formula & case & method & remark & energy of the saddle point relative to the starting site, without zero-point energy [eV] \\
\hline
inward diffusion of O at the Si-terminated Mo3Si(110) surface & 1.5 O atoms/nm², from its most stable site up to 2.15 Å deep to that 2.15 to 4.3 Å deep & RPBE on rescaled rev-vdW-DF2 geometries & not checked against measurements; not the effective barrier, as the route passes a lower minimum that would trap the atom & 0.67 \\
outward silicon transport at the (111)-oriented rhodium surface & 1.8 Si·nm⁻², most stable 2.15–4.3 Å subsurface site → most stable surface site & rev-vdW-DF2 & not checked against measurements; metastable, as a structure with a displaced host atom lies lower; the saddle leads to a state with a displaced host atom; not the effective barrier, as the route passes a lower minimum that would trap the atom & 0.34 \\
B out-diffusion at the stepped Ru(10$\bar{1}$5) surface & 1.0 B/nm², most stable site at 2.15–4.3 Å depth → most stable site at depth ≤ 2.15 Å & r2SCAN+rVV10 on rescaled rev-vdW-DF2 geometries & not checked against measurements; not the effective barrier, as the route passes a lower minimum that would trap the atom & 1.63 \\
near-surface diffusion of F away from the bulk in Co/Si-terminated CoSi(100) & weakest-bound of 4 F adatoms per supercell (5.1 atoms/nm²), from its preferred site 2.15 to 4.3 Å below the surface to its preferred subsurface site in the top 2.15 Å, others still adsorbed & RPBE on rescaled rev-vdW-DF2 geometries & not checked against measurements; metastable, as a structure with a displaced host atom lies lower; the saddle leads to a state with a displaced host atom; not the effective barrier, as the route passes a lower minimum that would trap the atom & 0.48 \\
P ingress at the Si-terminated (10$\bar{1}$2) face of NbSi$_2$ & 1.0 P nm⁻², initial state: lowest-energy site ≤ 2.15 Å deep, final state: lowest-energy site 2.15–4.3 Å deep & BEEF-vdW on rescaled rev-vdW-DF2 geometries & not checked against measurements; a host atom moved far off its site; metastable, as a structure with a displaced host atom lies over 1 eV lower; the saddle leads to a state with a displaced host atom; not the effective barrier, as the route passes a lower minimum that would trap the atom & 0.23 \\
outward diffusion of B at the N-terminated ε-TaN(10$\bar{1}$1) surface & B_sub → B_ads at 1.2 atoms nm⁻², minimum-energy sites, subsurface site taken within the first 2.15 Å & r2SCAN+rVV10 on rescaled rev-vdW-DF2 geometries & not checked against measurements; metastable, as a structure with a displaced host atom lies over 1 eV lower; a lower route may have been missed; the saddle leads to a state with a displaced host atom; not the effective barrier, as the route passes a lower minimum that would trap the atom & 0.80 \\
H in-diffusion at θ-CuAl$_2$(001) (Al termination) & 9.6 H/nm² adlayer (7/cell), weakest-bound atom, subsurface ≤ 2.15 Å deep → 2.15–5 Å deep, most stable site of each range, rest on the surface & BEEF-vdW on rescaled rev-vdW-DF2 geometries & not checked against measurements; a lower minimum on the outer side makes the barrier from there higher; the saddle leads to a state with another adatom moved; not the effective barrier, as the route passes a lower minimum that would trap the atom & 0.47 \\
inward diffusion of O at the Pd(111) surface & 1.7 O atoms/nm², from its most stable site up to 2.15 Å deep to that 2.15 to 4.3 Å deep & rev-vdW-DF2 & not checked against measurements; not the effective barrier, as the route passes a lower minimum that would trap the atom & 1.11 \\
inward migration of P at Si-terminated C49-TiSi$_2$(021) & axes a < c < b, 1.2 P atoms/nm², from its most stable site up to 2.37 Å deep to that 2.37 to 4.73 Å deep & BEEF-vdW on rescaled rev-vdW-DF2 geometries & not checked against measurements; the real surface would probably be partly covered by its own adatoms; a host atom moved far off its site; metastable, as a structure with a displaced host atom lies over 1 eV lower; the saddle leads to a state with a displaced host atom; not the effective barrier, as the route passes a lower minimum that would trap the atom & 1.99 \\
outward diffusion of O at the Al-terminated Al3Ta(110) surface & 1.4 O atoms/nm², from its most stable site 2.15 to 5 Å deep to that up to 2.15 Å deep & RPBE on rescaled rev-vdW-DF2 geometries & not checked against measurements; not the effective barrier, as the route passes a lower minimum that would trap the atom & 0.42 \\
outward diffusion of Si at the Al-terminated Al3Ti(110) surface & 1.4 Si atoms/nm², from its most stable site up to 2.15 Å deep to that on the surface & BEEF-vdW on rescaled rev-vdW-DF2 geometries & not checked against measurements; metastable, as a structure with a displaced host atom lies over 1 eV lower; the saddle leads to a state with a displaced host atom; not the effective barrier, as the route passes a lower minimum that would trap the atom & 0.16 \\
outward fluorine transport at the (111)-oriented iridium surface & the most weakly bound atom of an adsorbed layer of 10.3 F atoms/nm² (6 per cell), with the others left on the surface, from its most stable site 2.15 to 4.3 Å deep to that on the surface & rev-vdW-DF2 & not checked against measurements; the saddle leads to a state with a displaced host atom; not the effective barrier, as the route passes a lower minimum that would trap the atom & 0.02 \\